Calculated properties

compound	space group	functional	result
YMgInGe<sub>2</sub>	P3m1	DFT (r2SCAN)	Y 4d electron count per atom (filled states) 2.0; band center ε_4d − E<sub>F</sub> of occupied Y states -3.05 eV; In 5s electron count per atom (filled states) 1.1; band center ε_5s − E<sub>F</sub> of occupied In states -6.86 eV; In 5p electron count per atom (filled states) 2.0; band center ε_5p − E<sub>F</sub> of occupied In states -4.50 eV
YScZn4	Immm	DFT (r2SCAN)	Y 4d electron count per atom (filled states) 2.8; band center ε_4d − E<sub>F</sub> of occupied Y states -1.98 eV; Sc 3d electron count per atom (filled states) 2.1; band center ε_3d − E<sub>F</sub> of occupied Sc states -1.51 eV; Zn 3d electron count per atom (filled states) 9.9; band center ε_3d − E<sub>F</sub> of occupied Zn states -7.26 eV
LaPt<sub>3</sub>AuB	P6/mmm	DFT (r2SCAN)	La 5d electron count per atom (filled states) 2.0; band center ε_5d − E<sub>F</sub> of occupied La states -3.61 eV; La 4f electron count per atom (filled states) 0.2; band center ε_4f − E<sub>F</sub> of occupied La states -2.87 eV; Pt 5d electron count per atom (filled states) 8.9; band center ε_5d − E<sub>F</sub> of occupied Pt states -4.01 eV
ScCu<sub>6</sub>Ga<sub>4</sub>	P-6m2	DFT (r2SCAN)	Sc 3d electron count per atom (filled states) 1.9; band center ε_3d − E<sub>F</sub> of occupied Sc states -1.67 eV; Cu 3d electron count per atom (filled states) 9.7; band center ε_3d − E<sub>F</sub> of occupied Cu states -3.51 eV; Ga 4s electron count per atom (filled states) 1.3; band center ε_4s − E<sub>F</sub> of occupied Ga states -6.92 eV
SrPt<sub>2</sub>AlSn	P2<sub>1</sub>/m	DFT (r2SCAN)	Sn 5p electron count per atom (filled states) 2.9; band center ε_5p − E<sub>F</sub> of occupied Sn states -3.37 eV
La2Ru3Ge5	Ibam	DFT (r2SCAN)	Ge 4s electron count per atom (filled states) 1.3; band center ε_4s − E<sub>F</sub> of occupied Ge states -8.90 eV; Ge 4p electron count per atom (filled states) 2.6; band center ε_4p − E<sub>F</sub> of occupied Ge states -3.41 eV
CoAlIrO<sub>6</sub>	P-31c	r2SCAN+U	O 2p electron count per atom (filled states) 4.9; band center ε_2p − E<sub>F</sub> of occupied O states -3.61 eV
BaMg<sub>3</sub>In<sub>2</sub>	P6<sub>3</sub>/mmc	DFT (r2SCAN)	Ba 5p electron count per atom (filled states) 6.0; band center ε_5p − E<sub>F</sub> of occupied Ba states -13.85 eV; In 5s electron count per atom (filled states) 1.7; band center ε_5s − E<sub>F</sub> of occupied In states -5.41 eV; In 5p electron count per atom (filled states) 3.4; band center ε_5p − E<sub>F</sub> of occupied In states -1.71 eV
C<sub>4</sub>H<sub>2</sub>N<sub>3</sub>S<sub>2</sub>	P-1	r2SCAN+rVV10	C 2p electron count per atom (filled states) 2.4; occupied C 2p band center relative to the valence band maximum -6.68 eV; H 1s electron count per atom (filled states) 0.6; occupied H 1s band center relative to the valence band maximum -7.17 eV; N 2p electron count per atom (filled states) 3.3; occupied N 2p band center relative to the valence band maximum -4.89 eV
SrIr<sub>2</sub>Sb<sub>2</sub>	P2<sub>1</sub>/m	DFT (r2SCAN)	Ir 5d electron count per atom (filled states) 8.3; band center ε_5d − E<sub>F</sub> of occupied Ir states -2.71 eV; Sb 5s electron count per atom (filled states) 1.6; band center ε_5s − E<sub>F</sub> of occupied Sb states -10.26 eV; Sb 5p electron count per atom (filled states) 3.5; band center ε_5p − E<sub>F</sub> of occupied Sb states -4.09 eV
ZrMo<sub>3</sub>	P4/mmm	DFT (r2SCAN)	Zr 4d electron count per atom (filled states) 3.1; band center ε_4d − E<sub>F</sub> of occupied Zr states -1.83 eV; Mo 4d electron count per atom (filled states) 5.2; band center ε_4d − E<sub>F</sub> of occupied Mo states -2.23 eV
YbNb(BO<sub>3</sub>)<sub>2</sub>	R-3	DFT (r2SCAN)	B 2p electron count per atom (filled states) 1.0; band center ε_2p − E<sub>F</sub> of occupied B states -8.15 eV; O 2p electron count per atom (filled states) 4.9; band center ε_2p − E<sub>F</sub> of occupied O states -6.46 eV
GaTiVO<sub>6</sub>	P4<sub>2</sub>nm	DFT (r2SCAN)	V 3d electron count per atom (filled states) 2.8; occupied V 3d band center relative to the valence band maximum -4.18 eV; O 2p electron count per atom (filled states) 4.8; occupied O 2p band center relative to the valence band maximum -2.99 eV
RbNa<sub>2</sub>PO<sub>4</sub>	I-42m	DFT (r2SCAN)	Rb 4p electron count per atom (filled states) 5.9; occupied Rb 4p band center relative to the valence band maximum -9.02 eV; P 3p electron count per atom (filled states) 1.1; occupied P 3p band center relative to the valence band maximum -4.28 eV; O 2p electron count per atom (filled states) 5.2; occupied O 2p band center relative to the valence band maximum -2.00 eV
BiInSn<sub>2</sub>Te<sub>4</sub>	I-4m2	r2SCAN+rVV10	Bi 6s electron count per atom (filled states) 1.9; band center ε_6s − E<sub>F</sub> of occupied Bi states -11.35 eV; Bi 6p electron count per atom (filled states) 2.8; band center ε_6p − E<sub>F</sub> of occupied Bi states -3.57 eV; In 5s electron count per atom (filled states) 1.6; band center ε_5s − E<sub>F</sub> of occupied In states -4.12 eV
Co<sub>2</sub>GeAs	P2<sub>1</sub>/c	DFT (r2SCAN)	As 4s electron count per atom (filled states) 1.6; band center ε_4s − E<sub>F</sub> of occupied As states -12.06 eV; As 4p electron count per atom (filled states) 3.5; band center ε_4p − E<sub>F</sub> of occupied As states -4.67 eV